DFT results

optB88-vdW gives a nanosheet of alpha-MoO₃ (1 ML) a cleavage energy E_cl of 0.5 J/m^2.